When the (010) surface of Y5HfP6 (space group C2/m) (17.6 Å film) is calculated with HSE06, the near-Fermi-level density of states (DOS, window half-width ≈ 0.2 eV) is 0.156 states/eV per atom.
We ran PBEsol on intermetallic RuPtNi2 (space group P4/mmm) and found that its near-Fermi-level density of states (DOS, window half-width ≈ 0.2 eV) is 1.115 states/eV per atom, its Hill-averaged shear modulus GH is 124.9 GPa, its aggregate Young's modulus Y (VRH) is 325.4 GPa, its C11 is 470.4 GPa, its C12 is 159.3 GPa and its C13 is 216.7 GPa.
When intermetallic Y2RhSn (space group P2_1/m) is calculated with optB88-vdW, the near-Fermi-level density of states (DOS, window half-width ≈ 0.2 eV) is 0.509 states/eV per atom.
When the (100) intermetallic MoPt3 surface (space group I4/mmm) (5.8 Å film) is calculated with PBEsol, the near-Fermi-level density of states (DOS, window half-width ≈ 0.2 eV) is 1.228 states/eV per atom.
When the (11-20) intermetallic Ru3Ni surface (space group P-6m2) (4.0 Å film) is calculated with r2SCAN, the near-Fermi-level density of states (DOS, window half-width ≈ 0.2 eV) is 1.461 states/eV per atom.
When a (001) slab of CaCuP2 (calcium copper phosphide) (space group Cmcm) (12.8 Å film) is calculated with PBEsol (remark: doubtful: the cells may differ in a second way, such as a distortion that only some of them made, so their differences needn't come from the stated change), the near-Fermi-level density of states (DOS, window half-width ≈ 0.2 eV) is 0.175 states/eV per atom.
When the (010) surface of Ir2Al8Ge (space group C2/m) (7.1 Å film) is calculated with r2SCAN, the near-Fermi-level density of states (DOS, window half-width ≈ 0.2 eV) is 0.368 states/eV per atom.
When the (110) intermetallic TiTaNbIr surface (space group F-43m) (11.2 Å film) is calculated with BLYP, the near-Fermi-level density of states (DOS, window half-width ≈ 0.2 eV) is 0.974 states/eV per atom.